{"formula": "tetragonal ordered CuIn0.5Ga0.5Se2", "sg": "I-4, no. 82", "case": "(001) biaxial strain, ε = -3%", "xc": "DFT (PBE)", "lattice parameter a [Å]": 5.602, "c-axis lattice parameter [Å]": 11.98, "calculated density [g/cc]": 5.542, "average nearest-neighbor distance [Å]": 2.454, "min. Se–1NN distance [Å]": 2.423, "longest Se–X distance (X = first-shell neighbor) [Å]": 2.626}
{"formula": "corderoite (Hg3S2Cl2)", "case": "external pressure of 2 GPa", "xc": "HSE06@PBE", "theoretical band gap [eV]": 3.1, "lab value": "Hg3S2Cl2 (I213) at ambient pressure: band gap = 2.56 eV (indirect)"}